Simulation summary

When W8Cr in R-3 is calculated with r2SCAN meta-GGA, the formation energy is 0.1 eV per atom.
We ran DD-RSH-CAM with spin-orbit coupling on orthorhombic AgGaTeSe in No. 24 and found that its calculated excess of the smallest direct bandgap over the fundamental bandgap at the DD-RSH-CAM level is 0.00 eV.